Computed values

When Cs₃SO₄H [P4̄3m, #215] is calculated with vdW-DF2, the theoretical band gap is 2.3 eV.

We ran PET-OMat-S (machine-learned potential) on ordered In₀.₄Ga₀.₂Al₀.₄Sb [R3m, #160] (P = 0.5 GPa) (remark: without LO-TO splitting) and found that its top optical phonon is 311 cm⁻¹.

When ordered Cd₀.₇₅Hg₀.₂₅S₀.₂₅Te₀.₇₅ [P3m1, #156] (-0.5% [112̄0] uniaxial strain) is calculated with SOGGA11 (remark: without LO-TO splitting), the top optical phonon is 256 cm⁻¹.

When AlB₂P₂As [I4̄m2, #119] (+2% (001) biaxial strain, out-of-plane dimension fixed) is calculated with GW (G₀W₀@r2SCAN), the theoretical band gap is 1.5 eV.